Calculated properties

1. Au$_{2}$Al$_{3}$Zn (Pn$\bar{3}$m): HSE12s (remark: doubtful) DOS within ~0.4 eV of E$_{F}$ 0.319 states/eV per atom
2. MnPtBi2O8 (Cmmm): optPBE-vdW DOS within ~0.4 eV of E$_{F}$ 0.331 states/eV per atom, electron spin polarization in an energy window around E$_{F}$ 2.37 %, largest local spin magnetic moment μ$_{spin}$ 2.669 Bohr magnetons
3. ordered Ge$_{0.5}$Sn$_{0.5}$Te$_{2}$ (Cmc2$_{1}$): rev-vdW-DF2 DOS within ~0.4 eV of E$_{F}$ 0.450 states/eV per atom
4. SnVPt$_{2}$Se$_{8}$ (P2/m): rVV10 DOS within ~0.4 eV of E$_{F}$ 0.389 states/eV per atom, electron spin polarization in an energy window around E$_{F}$ 45.02 %, largest local spin magnetic moment μ$_{spin}$ 1.438 Bohr magnetons